Compound & Case & Theory & Remark & C_Q (e²qQ/h) of ⁶⁷Zn [MHz] \\
\hline
amorphous ternary oxide containing indium and zinc in a mole ratio of 1 to 5 & Zn atom (bonded to 4 O; 3.75 Å from the defect) at an O vacancy (charge +2; the missing O was bonded to 4 Zn; nearest metals Zn at 2.2 Å, Zn at 2.2 Å, Zn at 2.3 Å, Zn at 2.6 Å and In at 2.9 Å) & LAK on r2SCAN geometries & such values missed their lab check; a learned potential made the glass & 19.0 \\